Computed values

Within PBE0, RbBrCl2 (R-3m) is found to have a volume per atom of 32.1 Å^3/atom.
Within r²SCAN, WGeSi (Fdd2, no. 43) is found to have a volume per atom of 14.2 Å^3/atom.
TaNi5 (Cmmm) was studied in HSE, where its volume per atom equals 11.5 Å^3/atom.
Within r2SCAN+D3(BJ), SnZrS4 (P-3m1, no. 164) (superlattice with a 2 + 2 repeat) is found to have a volume per atom of 22.8 Å^3/atom.